First-principles data

Q: What does RPA@r2SCAN give for ScSnN<sub>2</sub> [P4/mmm]?
A: The ΔH<sub>f</sub> is -0.65 eV atom⁻¹.

Task: estimate the DFT-PBEsol result for Pt<sub>3</sub>PdGe<sub>4</sub> [Pm].
Answer: ΔH<sub>f</sub> -0.52 eV atom⁻¹

Q: What does AM05 give for ScV<sub>2</sub>B<sub>6</sub> [P6/mmm] (P6/mmm atomic arrangement with 42% mixed pairs)?
A: The ΔH<sub>f</sub> is -0.85 eV atom⁻¹.

Q: What does DFT (LDA) give for KAg2TlSe2 [P-3m1]?
A: The ΔH<sub>f</sub> is -0.43 eV atom⁻¹.

Task: estimate the PET-OMAD-S (machine-learned potential) result for Au<sub>4</sub>In<sub>3</sub>Sn<sub>3</sub>Sb<sub>2</sub> [R3m].
Answer: ΔH<sub>f</sub> -0.14 eV atom⁻¹

Task: estimate the LAK result for Na2PbSiSe4 [I-42m].
Answer: ΔH<sub>f</sub> -0.83 eV atom⁻¹

Q: What does optB88-vdW give for Sr<sub>4</sub>Ir<sub>4</sub>Ga<sub>2</sub>SnGe [I4mm] (remark: doubtful: it includes the strain energy of another functional's geometry)?
A: The ΔH<sub>f</sub> is -0.58 eV atom⁻¹.

Task: estimate the hybrid DFT (HSE06) result for LiTiPb2O6 [R3] (remark: doubtful: it includes the strain energy of another functional's geometry).
Answer: ΔH<sub>f</sub> -1.68 eV atom⁻¹

Q: What does hybrid DFT (HSE06) give for La<sub>4</sub>CuPdSn<sub>8</sub> [Cm] (remark: doubtful: it includes the strain energy of another functional's geometry)?
A: The ΔH<sub>f</sub> is -0.78 eV atom⁻¹.

Task: estimate the MACE-MPA-0 (machine-learned potential) result for Ba<sub>2</sub>PbScTi<sub>2</sub>O<sub>9</sub> [P-3m1].
Answer: ΔH<sub>f</sub> -2.90 eV atom⁻¹

Task: estimate the DFT (r2SCAN) result for Ta<sub>6</sub>AlGa [P-4m2].
Answer: ΔH<sub>f</sub> -0.14 eV atom⁻¹

Task: estimate the SevenNet-l3i5 (machine-learned potential) result for Ti<sub>3</sub>NbN<sub>2</sub> [Imma].
Answer: ΔH<sub>f</sub> -1.26 eV atom⁻¹

Task: estimate the MS0 result for TaW4MoN6 [P-6m2] (remark: doubtful: it includes the strain energy of another functional's geometry).
Answer: ΔH<sub>f</sub> -0.18 eV atom⁻¹

Q: What does PET-OMat-S (machine-learned potential) give for TaNb<sub>2</sub>S<sub>3</sub>Se<sub>3</sub> [Cm] (remark: doubtful: it includes the strain energy of another functional's geometry)?
A: The ΔH<sub>f</sub> is -0.93 eV atom⁻¹.

Q: What does hybrid DFT (HSE06) give for IrPt [I4<sub>1</sub>/amd] (remark: doubtful: it includes the strain energy of another functional's geometry)?
A: The ΔH<sub>f</sub> is 0.06 eV atom⁻¹.

Task: estimate the MACE-MPA-0 (machine-learned potential) result for HfGe<sub>2</sub>SiO<sub>8</sub> [Cmmm].
Answer: ΔH<sub>f</sub> -2.43 eV atom⁻¹